DFT results

indium gallium oxide (amorphous, 3 In per 1 Ga), In atom (neighbours O at 2.09, 2.15, 2.17, 2.24 and 2.39 Å; H at 1.82 Å; nearest metal In at 3.20 Å; 1.82 Å from the defect) at interstitial H (charge -1; as H on metal; nearest metals In at 1.8 Å, In at 1.9 Å, Ga at 2.8 Å, Ga at 3.0 Å and Ga at 3.7 Å) by r²SCAN ΔSCF (remark: not checked against measurements; a learned potential made the glass; usually not the lowest form at this charge; without the cell's charged background, about 0.2 eV higher per unit of positive charge) => In 3d core-level shift (CLS) from the mean In binding energy in the pristine film -0.45 eV
HfO₂ film on the Ga-terminated GaAs(001) substrate, Hf atom (bonded to 6 O at 2.02 to 2.19 Å; 6.1 Å into the amorphous HfO2 from the interface) in a stack by HSE06 ΔSCF (remark: atoms' shifts narrowly missed their lab check; one small model of the interface; the frozen core made Hf's shifts 21% too large in test molecules) => EB − ⟨EB⟩ for Hf 4f (average taken inside the amorphous HfO₂) -0.05 eV
uncharged aqueous species [Cr(HO₂)₂(OH)(H₂O)₃], octahedral, quartet, ligand bound by 2 O, protonated at O ×2; ligand, in any protonation state: peroxide by ωB97M-V/SMD//B3LYP-D4 with no outer waters => ε_HOMO -8.909 eV, ε_LUMO (orbital may be diffuse) 0.597 eV, solvation energy from a continuum solvent model -228.3 kJ/mol, net dipole moment 17.22 D
amorphous Na₂Si₂O₅ network, reaction Na-O + H2O → Na-OH + H-O of one molecule with one Na-O bond, at one 2.48 Å bond picked for a low transition state, with the attacked Na bonded to 4 O, and the leaving O to 1 Si and 3 Na at angles of 96°, 120° and 121° to the bond, at the transition state by r²SCAN+rVV10 (remark: a learned potential made the glass; other bonds change too; leaves out any barrier to the bond's final parting) => imaginary frequency (rest of the glass fixed) 113 cm-1, d(Na–O) between the attacked and leaving atoms 2.86 Å, Na–O_mol distance at the attacked Na 2.41 Å, internuclear distance r from the transferred H to the O of the attacking molecule 2.45 Å, distance between the leaving-group oxygen and the transferring hydrogen 0.97 Å
substitutional N at the O site in low-density amorphous InGaZnO₄ (ρ = 5.24 g/cm³), at an O site with original bond lengths of 1.86 and 1.88 Å (Ga–O) and 2.04 Å (Zn–O) by HISS (remark: a learned potential made the glass; not checked against measurements, and a related check on crystals missed; one site in one model) => reaction energy ΔE for V_O (charge 0) + ½N₂ → filled site (charge -1) with EF at the conduction band minimum (negative if favourable) -0.81 eV, reaction energy ΔE for V_O (charge +2) + ½N₂ → filled site (charge -1) with EF at the conduction band minimum (negative if favourable) -1.02 eV
gas-phase dissociation SiH3(nPr) → SiH2(nPr) + H by B2GP-PLYP-D3(BJ)//ωB97X-D3(BJ) (remark: not checked against measurements) => bond dissociation energy D_0 3.84 eV
gaseous ZrCl4(OMe2), name: tetrachloro(dimethyl ether)zirconium by binary-encounter-Bethe (BEB) theory on Hartree-Fock orbitals with an ωB97M-V threshold (remark: not checked against measurements; Hartree-Fock's electronic state may differ from DFT's) => maximum total electron ionization cross section σ_max 22.4 Å², incident electron energy at maximum ionization cross section 76 eV
neutral Rb atom interacting with a neutral Tc atom in vacuum, lowest-energy state found, with respect to the isolated atoms by scalar-relativistic CCSD(T) (remark: not checked against measurements) => two-body interaction energy at 1 Å separation 196.4 eV, two-body interaction energy at 1.1 Å separation 126.0 eV, two-body interaction energy at 1.2 Å separation 81.65 eV, two-body interaction energy at 1.3 Å separation 53.77 eV, two-body interaction energy at 1.4 Å separation 35.80 eV, two-body interaction energy at 1.5 Å separation 23.70 eV
amorphous InGaZnO_x (In/Ga/Zn molar ratio 2/1/1), O atom (bonded to 2 Ga and 2 Zn; 2.93 Å from the defect) at interstitial H (charge +1; as a hydroxyl; nearest metals Zn at 2.3 Å, Zn at 2.3 Å, In at 2.6 Å, Ga at 2.8 Å and In at 3.0 Å) by r²SCAN (remark: not checked against measurements; a learned potential made the glass; without the cell's charged background, about 0.2 eV higher per unit of positive charge; with the core hole its sign may differ) => initial-state O 1s core-level shift (CLS) from the mean O binding energy in the defect-free film 0.50 eV, O 1s binding energy shift in the initial-state approximation, relative to the same atom without the defect 0.09 eV
(110) MgO/BeO superlattice in the rock-salt structure, 3 and 1 cation planes in turn, stress-free, space group Pm, pseudocubic axes a ≤ b by r²SCAN+rVV10 (remark: not checked against measurements) => length of lattice vector a 4.117 Å, unit-cell edge length b 4.117 Å, lattice constant c 4.243 Å, volume per formula unit 17.96 Å3, largest deviation of α, β or γ from 90° 1.6 degrees
neutral Sb atom interacting with a neutral Re atom in vacuum, lowest-energy state found, with respect to the isolated atoms by scalar-relativistic CCSD(T) (remark: not checked against measurements) => two-body interaction energy at 0.45 Å separation 5779.3 eV, two-body interaction energy at 1 Å separation 298.0 eV
parallel bilayer of MgCl2 on H-MoTe2 in AbA CaB stacking, stacking notation starts at the bottom, capitals mark anions, common in-plane lattice imposed on the layers by rev-vdW-DF2 (remark: not checked against measurements) => absolute VBM position (referenced to the vacuum above) -4.951 eV, vacuum-aligned CBM (top-side vacuum reference) -3.890 eV
gas-phase reaction AlMe2(O2CH) → AlMe2 + O2CH by PBE0-D3(BJ) => d(Al-O) to the leaving ligand in the reactant 1.936 Å, total WMBO to the leaving ligand 0.77, net Bader charge on the leaving group in the reactant -0.89 e, unrelaxed electronic dissociation energy 589 kJ/mol
neutral Ru atom interacting with a neutral I atom in vacuum, lowest-lying state found, taken as positive with the positive pole at I by scalar-relativistic r²SCAN => electric dipole moment μ(r = 1.4 Å) 0.18 D, electric dipole moment μ(r = 1.5 Å) -0.12 D, electric dipole moment μ(r = 1.6 Å) -1.05 D, electric dipole moment μ(r = 1.8 Å) -1.39 D, electric dipole moment μ(r = 2 Å) -1.83 D, electric dipole moment μ(r = 2.2 Å) -2.48 D
gaseous TeCl(SH)⁻, doublet, anion of: chloro(sulfanyl)tellurium by ωB97X-D3(BJ) => zero-point energy EZP 0.256 eV
amorphous InGaZnO_x (In/Ga/Zn molar ratio 3/1/2), O atom (bonded to 2 In and 2 Zn; to 3 In and 1 Zn without the defect; 3.67 Å from the defect) at interstitial H (charge +1; as a hydroxyl; nearest metals Zn at 2.4 Å, In at 2.5 Å, Ga at 2.6 Å, Ga at 2.9 Å and In at 2.9 Å) by HSE06 on r²SCAN geometries (remark: such values missed their lab check; a learned potential made the glass; includes a lasting rearrangement of the glass) => C_Q (e²qQ/h) of ¹⁷O -2.63 MHz